Computed values

compound, space group, system, theory, ballistic conductance per area (across the (111) plane) [×10¹⁵ S/m²]
Rh₄La₃Ge₄, Immm, "structure optimized with r2SCAN, axes chosen so that c > b > a", LAK, 0.360